DFT results

## Pb2MgSeTe2 [P3m1]
GLLB-SC results
calculated widest gap near the Fermi level: 1.040 eV
calculated gap between filled and empty levels: 1.040 eV

## B3 aluminium arsenide, (110) face, d_slab = 18.2 Å
MS2 results
remark: doubtful: it includes the strain energy of another functional's geometry
surface energy: 0.9 J/m²

## V2NbTa2C5 [Immm], (010) face, d_slab = 6.6 Å
PBE results
work function: 3.7 eV

## ordered GaSe0.5S0.5, 2D slab
SCAN results
remark: doubtful
ionization energy: 6.2 eV

## InGa2Al3N6 [Cm], neutral Al vacancy (V_{Al}) (site 3 of 3), supercell size: 36 atoms
PBE results
mean outward shift of the defect site's first shell of neighbours: 0.296 Å
largest shift of a host atom: 0.305 Å

## SnGe2SeTe2 [Cm], neutral Te vacancy (site 2 of 2), 24-atom cell
r2SCAN results
calculated widest gap near the Fermi level: 0.354 eV
calculated gap between filled and empty levels: 0.354 eV

## In6P4SbAs [Pm]
LDA results
calculated band gap: 0.0 eV

## Sc2O3 (scandium sesquioxide) [P-3m1], (0001) face, d_slab = 16.6 Å
PBE results
ionization energy: 6.9 eV

## PdAgCuIn [P3m1], (11-20) surface, 9.1 Å film
PBE results
remark: doubtful
density of states within about 0.2 eV of the Fermi level: 0.479 states/eV per atom

## CaYPS [Pmmm], neutral Y vacancy, under -1.6% of biaxial strain in the (100) plane (on the ordered crystal's own axes), 32-atom cell, from the pure elements
PBEsol results
formation energy: 7.2 eV

## NiAs-type SnCu [P63/mmc], (11-20) surface, 6.2 Å film
PBE results
work function: 4.3 eV

## SrCu2Sb2 [P4/nmm], (110) face, d_slab = 9.0 Å
WC results
remark: doubtful: it includes the strain energy of another functional's geometry
surface energy: 0.8 J/m²

## Ga4Al4N5P3 [Pm]
SevenNet-0 (machine-learned potential) results
bulk modulus: 102 GPa

## ordered Sn0.25Si0.75SSe [P1]
r2SCAN results
remark: doubtful: it includes the strain energy of another functional's geometry
energy of mixing from SiSSe and SnSSe in the P1 structure: -4.733 meV/atom

## ordered Cd0.25Zn0.75O [P3m1], (11-20) face, d_slab = 5.0 Å
PBE results
ionization energy: 5.9 eV

## wurtzite AlSb [P63mc], (11-20) surface, 10.9 Å film
r2SCAN results
electron affinity: 3.8 eV
experimental value: AlSb (zincblende, F-43m): electron affinity 3.65 eV

## GeCrTe3 [R-3], 2D slab, 1L
PBEsol results
largest spin moment on one atom: 3.092 μB

## ordered Hg0.5Zn0.5Te [R3m], (11-20) face, d_slab = 6.8 Å
revPBE results
ionization energy: 5.1 eV

## K4HgP2 [R-3m]
LAK results
calculated widest gap near the Fermi level: 1.375 eV
calculated gap between filled and empty levels: 1.375 eV

## In2GeSiO7 [Cm], neutral O vacancy (V_{O}) (site 3 of 5), supercell size: 33 atoms
PBEsol results
mean outward shift of the defect site's first shell of neighbours: -0.369 Å
largest shift of a host atom: 0.545 Å

## stibioclaudetite (SbAsO3)
PBE+D3(BJ) results
mean distance from Sb to its 3 nearest neighbours: 2.046 Å

## RbFe2Bi2 [I4/mmm]
PBE results
density of states within about 0.2 eV of the Fermi level: 0.488 states/eV per atom
spin polarisation near the Fermi level: 10.04 %
largest spin moment on one atom: 2.329 μB

## 1T-Li2MnO2, (0001) face, d_slab = 10.5 Å
PBEsol results
largest spin moment on one atom: 4.405 μB

## SrPdPtAs2 [P4/nmm]
PBEsol results
elastic constant C33: 166.1 GPa
elastic constant C44: 36.14 GPa
Poisson's ratio (Hill average): 0.364
longitudinal speed of sound in a polycrystal: 4.124 km/s
transverse speed of sound in a polycrystal: 1.908 km/s
elastic Debye temperature: 237.6 K

## ordered Ta0.5Nb0.5C [P-6m2]
PBE results
remark: doubtful: it includes the strain energy of another functional's geometry
formation energy: -0.5 eV per atom

## alpha-quartz silicon(IV) oxide [P3221], (0001) face, d_slab = 9.1 Å
PBEsol results
electron affinity: 4.7 eV
experimental value: SiO2 (phase not stated): electron affinity 0.9 eV

## VHfS4 [P2/m], sheet, 2 layers
PBE+D3(BJ) results
mean distance to the nearest neighbour: 2.414 Å
height between the outermost atoms: 8.611 Å
mean spacing of the layers: 5.620 Å

## cadmoselite (cadmium(II) selenide), (10-10) face, d_slab = 3.7 Å
PBEsol results
electron affinity: 3.9 eV
experimental value: CdSe (hexagonal, P63mc): electron affinity 4.95 eV

## ordered Ga0.5In0.5N [R-3m], (10-10) face, d_slab = 3.6 Å
PBEsol results
work function: 5.4 eV

## B20 cobalt monosilicide, neutral Si vacancy (V_{Si}), supercell of 32 atoms, under silicon-rich conditions
r²SCAN+rVV10 results
formation energy: 2.3 eV

## In6GaSb7 [R3m], neutral In-on-Sb antisite (site 2 of 7), 42-atom cell
PBE results
mean outward shift of the defect site's first shell of neighbours: -0.029 Å
largest shift of a host atom: 0.053 Å

## BiSbTe3 [P2/m], sheet, 1 layer
PBE+D3 results
ionization energy: 5.2 eV